Calculated properties

According to r²SCAN, hexagonal YPd2Be5 (space group P-6m2, #187) has a room-temperature resistivity of 27.8 μΩ-cm.
According to PBEsol, tetragonal Y2InH2 (space group I4/mmm, #139) has a room-temperature resistivity of 22.2 μΩ-cm.